DFT results

SnSrO3 (Imma), [010], [100] shear strain component = +1.5% by PBEsol → ΔE vs. the undeformed cell 0.466 meV/atom, shear stress 0.764 GPa
Al2In3AsSb4 (R3m), ε_biax = -1% in the (0001) plane by r²SCAN+D4 → ΔE vs. the undeformed cell 2.172 meV/atom, average in-plane stress (σ_xx + σ_yy)/2 (tensile > 0) -1.137 GPa
GaInPSb (Pmm2), +1.5% uniaxial strain parallel to [100] by CHGNet 0.3.0 (machine-learned potential) (remark: doubtful: it relaxed to a cell whose proportions differ from the given one's by over 8%) → ΔE vs. the undeformed cell 0.423 meV/atom, uniaxial stress (tension positive) 0.291 GPa
AlP (P4_2/mnm), ε_biax = +3% in the (100) plane by PBEsol → ΔE vs. the undeformed cell 14.50 meV/atom, average in-plane stress (σ_xx + σ_yy)/2 (tensile > 0) 3.875 GPa
PdZr2Sb3 (P-4m2), ε_biax = +3% in the (001) plane by PET-OMat-S (machine-learned potential) → ΔE vs. the undeformed cell 16.31 meV/atom, average in-plane stress (σ_xx + σ_yy)/2 (tensile > 0) 3.690 GPa
HfS3 (P2_1/m), -1.5% uniaxial strain parallel to [010] by optB88-vdW → ΔE vs. the undeformed cell 2.248 meV/atom, uniaxial stress (tension positive) -2.363 GPa
Li2MgBr4 (Cmmm), +0.75% shear strain between [100] and [001] by rVV10 → ΔE vs. the undeformed cell 0.044 meV/atom, shear stress 0.080 GPa
MgSbO2F (P2_1/m), +2% uniaxial strain parallel to [001] by r²SCAN+rVV10 → ΔE vs. the undeformed cell 1.427 meV/atom, uniaxial stress (tension positive) 1.748 GPa
GaK4Br5 (I4), ε_biax = +3% in the (001) plane by r²SCAN → ΔE vs. the undeformed cell 7.080 meV/atom, average in-plane stress (σ_xx + σ_yy)/2 (tensile > 0) 0.986 GPa
AlInSc2N4 (Cmmm), ε_biax = -2% in the (100) plane by PBEsol → ΔE vs. the undeformed cell 13.41 meV/atom, average in-plane stress (σ_xx + σ_yy)/2 (tensile > 0) -9.940 GPa
Zn3MgTe4 (P-43m), ε_biax = +3% in the (110) plane by PBEsol → ΔE vs. the undeformed cell 13.29 meV/atom, average in-plane stress (σ_xx + σ_yy)/2 (tensile > 0) 2.387 GPa
GaV2C (P6_3/mmc), ε_biax = +1.5% in the (0001) plane by SevenNet-0 (machine-learned potential) → ΔE vs. the undeformed cell 3.420 meV/atom, average in-plane stress (σ_xx + σ_yy)/2 (tensile > 0) 2.976 GPa
Ag2B2TeS2Se (C2), +3.6% (001) biaxial strain, out-of-plane dimension fixed by r²SCAN → ΔE vs. the undeformed cell 22.66 meV/atom, average in-plane stress (σ_xx + σ_yy)/2 (tensile > 0) 5.035 GPa
HgCaI2 (R-3m), ε_biax = +1.5% in the (11-20) plane by rev-vdW-DF2 → ΔE vs. the undeformed cell 1.124 meV/atom, average in-plane stress (σ_xx + σ_yy)/2 (tensile > 0) 0.282 GPa
Al2Se3 (Cc), ε_biax = -2% in the (001) plane by r²SCAN → ΔE vs. the undeformed cell 4.755 meV/atom, average in-plane stress (σ_xx + σ_yy)/2 (tensile > 0) -1.605 GPa
GaAl4P2As3 (I-4m2), +1.5% uniaxial strain along [110] by GFN1-xTB (tight binding) → ΔE vs. the undeformed cell 0.891 meV/atom, uniaxial stress (tension positive) 0.893 GPa
scheelite-type YVO4 (I41/a), -3% biaxial strain in the (100) plane, other dimensions held by r²SCAN → ΔE vs. the undeformed cell 24.70 meV/atom, average in-plane stress (σ_xx + σ_yy)/2 (tensile > 0) -11.96 GPa
wurtzite ZnS (P63mc), +2% biaxial strain in the (10-10) plane by r²SCAN → ΔE vs. the undeformed cell 6.680 meV/atom, average in-plane stress (σ_xx + σ_yy)/2 (tensile > 0) 2.817 GPa
Al3InN4 (Amm2), ε_biax = +3% in the (001) plane by r²SCAN → ΔE vs. the undeformed cell 14.76 meV/atom, average in-plane stress (σ_xx + σ_yy)/2 (tensile > 0) 6.639 GPa
rocksaline MoMgN2, -2% uniaxial strain parallel to [0001] by PET-OMat-S (machine-learned potential) → ΔE vs. the undeformed cell 5.770 meV/atom, uniaxial stress (tension positive) -9.827 GPa
AlB5N6 (P3m1), ε_biax = +0.75% in the (0001) plane by PBEsol → ΔE vs. the undeformed cell 1.879 meV/atom, average in-plane stress (σ_xx + σ_yy)/2 (tensile > 0) 6.186 GPa
chalcopyrite ZnSiP2 (I-42d), -2% uniaxial strain parallel to [110] by r²SCAN → ΔE vs. the undeformed cell 3.678 meV/atom, uniaxial stress (tension positive) -3.147 GPa
BiInO4 (Cmmm), +1.5% (001) biaxial strain, out-of-plane dimension fixed by r²SCAN → ΔE vs. the undeformed cell 5.843 meV/atom, average in-plane stress (σ_xx + σ_yy)/2 (tensile > 0) 4.488 GPa
NiPtCo2Cu2 (P4/mmm), ε_biax = +0.5% in the (001) plane by EAM (force field) → ΔE vs. the undeformed cell 0.212 meV/atom, average in-plane stress (σ_xx + σ_yy)/2 (tensile > 0) 0.581 GPa
HgZn2Se2Te (Cm), [100], [010] shear strain component = +2.25% by Stillinger-Weber (force field) → ΔE vs. the undeformed cell 1.050 meV/atom, shear stress 0.573 GPa
CsClF6 (R-3m), -1% uniaxial strain parallel to [11-20] by r²SCAN+rVV10 → ΔE vs. the undeformed cell 0.080 meV/atom, uniaxial stress (tension positive) -0.159 GPa
WCsBr6 (R-3m), ε_biax = +3% in the (0001) plane by SevenNet-l3i5 (machine-learned potential) → ΔE vs. the undeformed cell 1.446 meV/atom, average in-plane stress (σ_xx + σ_yy)/2 (tensile > 0) 0.174 GPa
stannite SnHgCu2S4, ε_biax = -1.5% in the (001) plane by r²SCAN → ΔE vs. the undeformed cell 2.167 meV/atom, average in-plane stress (σ_xx + σ_yy)/2 (tensile > 0) -1.095 GPa
ZnBeSe2 (R3m), +1% uniaxial strain parallel to [0001] by r²SCAN → ΔE vs. the undeformed cell 0.759 meV/atom, uniaxial stress (tension positive) 1.298 GPa
Y2Fe4Si3Ge (Amm2), +2.4% biaxial strain in the (001) plane, other dimensions held by PET-OMat-S (machine-learned potential) → ΔE vs. the undeformed cell 15.66 meV/atom, average in-plane stress (σ_xx + σ_yy)/2 (tensile > 0) 6.499 GPa
rock-salt MgSe, -3% uniaxial strain parallel to [111] by PET-OMAD-S (machine-learned potential) → ΔE vs. the undeformed cell 5.764 meV/atom, uniaxial stress (tension positive) -3.025 GPa
GeSb2Te4 (R3m), +2% uniaxial strain along [11-20] by r²SCAN+rVV10 → ΔE vs. the undeformed cell 2.302 meV/atom, uniaxial stress (tension positive) 1.154 GPa